Task: estimate the r²SCAN result for Y3Ag4Sn4 in Immm.
Answer: crystal density 7.63 g/cm3

Task: estimate the r²SCAN result for Sr2Rh3PtSb4 in #115.
Answer: crystal density 8.64 g/cm3

Task: estimate the r²SCAN result for Ca2CuAu3Sn4 in #115.
Answer: crystal density 8.55 g/cm3

Task: estimate the r2SCAN+rVV10 result for In2Te2S in #12.
Answer: crystal density 4.94 g/cm3

Task: estimate the r2SCAN+rVV10 result for corderoite (Hg3S2Cl2).
Answer: crystal density 6.85 g/cm3
Measurements on Hg3S2Cl2 (I213) find a density of 6.845 g/cm³ (corderoite, calculated from X-ray cell).

Task: estimate the r²SCAN result for AuCrS2 in #160.
Answer: crystal density 7.18 g/cm3

Task: estimate the r²SCAN result for La8AgIn2 in #71.
Answer: crystal density 6.76 g/cm3

Q: What does r²SCAN give for YPdTeO6 in #163?
A: The crystal density is 6.03 g/cm3.

Q: What does r2SCAN+rVV10 give for PbS (lead sulfide) in #63 (remark: elastically unstable)?
A: The crystal density is 7.70 g/cm3.
When PbS (Fm-3m) is measured, the density is 7.5 g/cm³ (300 K).

Q: What does r²SCAN give for Tb5Tl3 in #193?
A: The crystal density is 9.96 g/cm3.

Task: estimate the r²SCAN result for CaAgZnSn2 in I-4m2.
Answer: crystal density 6.23 g/cm3

Q: What does r2SCAN+U give for Rb3U3Ge2O13 in #190?
A: The crystal density is 6.19 g/cm3.